Computed values

At the r2SCAN meta-GGA level, a Ga atom (bonded to 4 O; 2.95 Å from the defect) at interstitial H (charge -1; as a hydroxyl; nearest metals Zn at 2.5 Å, Zn at 2.6 Å, Zn at 2.6 Å, In at 2.9 Å and In at 2.9 Å) in amorphous InGaZnO_x (In/Ga/Zn molar ratio 5/1/3) (remark: not checked against measurements; a learned potential made the glass; metals trap two of the electrons, and in HSE06 such forms are almost never as stable as charge +1; includes a lasting rearrangement of the glass; without the cell's charged background, about 0.2 eV higher per unit of positive charge; with the core hole its sign may differ) shows a Ga 1s binding energy shift in the initial-state approximation, relative to the Ga mean in the pristine film of -0.04 eV and an initial-state contribution to the Ga 1s binding energy shift, referenced to the same atom with no defect present of 0.02 eV.
At the rev-vdW-DF2 level, OSiO on the silicon-terminated IrSi(011) surface, Miller index referred to axes b < a < c shows a shortest adsorbate-to-substrate O–Si bond distance of 1.69 Å, a shortest adsorbate-to-substrate Si–Ir bond distance of 2.36 Å, a shortest Si-Si bond length at the adsorbate/surface interface of 2.58 Å and a longest O-Si bond length in the adsorbate of 1.71 Å.
At the B2GP-PLYP-D3(BJ)//ωB97X-D3(BJ) level, the gas-phase dissociative ionization e⁻ + GaMe(OSiH3) → GaMe + SiH3O⁺ (rearranged) + 2 e⁻ (remark: not checked against measurements) shows a thermochemical threshold at 0 K of 9.38 eV.
At the r2SCAN meta-GGA level, boron-doped wurtzite AlN (4.17% of cation sites) (stress-free, one quasi-random Al46B2N48 cell, single domain) (remark: not checked against measurements) shows a piezoelectric tensor element e33 of 1.42 C m⁻², a piezoelectric tensor element e31 of -0.55 C m⁻², a piezoelectric tensor element e15 of -0.26 C m⁻² and a thin-film piezoelectric stress constant e31,f (clamped) of -0.94 C m⁻².
According to r2SCAN meta-GGA, phosphorus replacing nitrogen next to a missing nitrogen atom in alpha-GaN (charge +1) (remark: such values missed their lab check, which had only other elements) has a ΔEB(Ga 2p) w.r.t. perfect bulk (initial-state approx., 1 atom, 1.3 Å from defect center) of 0.92 eV, an initial-state Ga 2p core-level shift (CLS) in binding energy vs. pristine bulk, mean over 2 atoms 2.6 Å from the defect centre of 1.15 eV, an initial-state Ga 2p core-level shift (CLS) in binding energy vs. pristine bulk, mean over 2 atoms 2.8 Å from the defect centre of 0.42 eV, a ΔEB(Ga 2p) w.r.t. perfect bulk (initial-state approx., 1 atom, 3.3 Å from defect center) of 0.83 eV and a ΔEB(Ga 2p) w.r.t. perfect bulk (initial-state approx., 1 atom, 3.6 Å from defect center) of 0.39 eV.
At the PBEsol ΔSCF on r²SCAN+rVV10 geometries level, a Si atom (in C3H9Si; bonded to 3 C, and to O of the surface) of the adsorbed product of the step O-H* + SiMe3(NMe2) → O-SiMe3* + HNMe2 on TiO₂(001) (anatase, hydroxylated, terminal OH at 4.7 nm⁻²) (coverage 0.78 per nm²) (remark: not checked against measurements; the real surface's full reconstruction is left out; the product may have lower forms) shows a Si 2p3/2 core-level shift (CLS) referenced to Si with one N and 3 C neighbors in the free SiMe3(NMe2) molecule of 0.05 eV.
According to B2GP-PLYP-D3(BJ)//ωB97X-D3(BJ), the electron-attachment-induced cleavage of vapor-phase PtBr₂(CO) into neutral PtBr(CO) and the atomic bromine anion (remark: not checked against measurements) has a thermochemical threshold at 0 K of -0.99 eV.
According to HSE06 on r²SCAN+rVV10 geometries, lanthanum-doped wurtzite AlN (8.33% of cation sites) ((0001) film at -1% biaxial strain, one quasi-random Al44La4N48 cell, uniform polarization reversal through the layered hexagonal structure) has a theoretical electronic band gap (at the transition state) of 3.8 eV.
According to r²SCAN+rVV10, polar orthorhombic (space group No. 29) ZrO₂ co-substituted with Y (12.5% of cation sites) and Si (6.25% of cation sites) plus compensating O-site vacancies (3.12% of O sites) (stress-free, one quasi-random Zr26Y4Si2O62 cell, lowest unconstrained path found for polarization reversal in 32 formula units) (remark: not checked against measurements) has a switching barrier Eb of 73.7 meV per formula unit.
At the PBEsol on r²SCAN geometries level, one impact of a neutral 5 eV F atom on fluorinated monoclinic HfO₂(1̄11) at a coverage of 18.3 F nm⁻² (incident along the normal, on a line that passes 1.14 Å from F 1.0 Å above the top and 1.30 Å from Hf 0.5 Å below the top, slab at 0 K) (remark: not checked against measurements; one trajectory, not a mean) shows a lasting energy change (of the relaxed slab holding the F and whatever left it, at rest, over the untouched slab and the free projectile) of -1.32 eV.
According to scalar-relativistic PBE0, an isolated pair of neutral Sc and Rh atoms (lowest electronic state found, head-on collision, by centre-of-mass energy) (remark: not checked against measurements) has a distance of closest approach at 1000 eV of 0.587 Å and a distance of closest approach at 3000 eV of 0.4024 Å.
According to r²SCAN+rVV10, AlMe3 adsorbed on α-quartz SiO2(0001) with 9.7 geminal silanols per nm² (coverage 0.70 per nm², intact) (remark: this method missed its lab check) has an adsorption energy referenced to half a gas-phase Al2Me6 dimer of -0.49 eV.